DFT results

1. Co2HfB2 (space group I4/mmm): PET-OMat-S (machine-learned potential) (remark: without LO-TO splitting) highest Γ-point phonon frequency 558 cm^-1
2. InAlN2 (space group R3m), +0.8% biaxial strain in the (10-10) plane: DFT-r2SCAN ε_zz (z normal to the (10-10) plane) -0.599 %
3. Zr3SnSTe7 (space group P3m1), (0001) plane strained biaxially by -3.6%, remaining dimensions unchanged: r²SCAN+rVV10 (remark: without LO-TO splitting) highest Γ-point phonon frequency 290 cm^-1
4. V6PbBa2O18 (space group C222): DFT-r2SCAN (remark: doubtful: the cell and its end members may not have kept one structure) enthalpy of mixing ΔH_mix from the C222 end members BaV2O6 and PbV2O6 5.034 meV per atom
5. GaLaAgCa (space group F-43m): PET-OMat-S (machine-learned potential) incompressibility 46 GPa
6. HfPtGa2 (space group Cmcm): MACE-MPA-0 (machine-learned potential) atomic volume 16.8 Å^3/atom
7. CdAg2SiO4 (space group I-42m), using the Ag2ZnSiO4 cell parameters: SevenNet-0 (machine-learned potential) lowest optical phonon frequency at Γ (imaginary shown as negative) 20.89 cm^-1
8. PtPd (space group R-3m): DFT-PBEsol DOS within ~0.2 eV of E_F 1.920 states/eV per atom, mean Fermi speed 3.377 10⁵ m/s